DFT results

| formula | symmetry | case | functional | remark | change in the rigid work of separation per Y atom (from the pure crystal's) [eV] | peak traction (in rigid separation) [GPa] | relative change in the peak traction (from the pure crystal's) [%] |
|---|---|---|---|---|---|---|---|
| Rh | Fm-3m | decohesion at a (111) layer of yttrium atoms substituting for rhodium, 4.0 Y per nm² or 1 per 4 primitive cells of the plane, neutral cell, cut between atomic planes 2.19 Å apart | DFT-r2SCAN | not checked against measurements; r2SCAN probably overstates the clean faces' magnetism | -0.69 | 29.1 | -15.8 |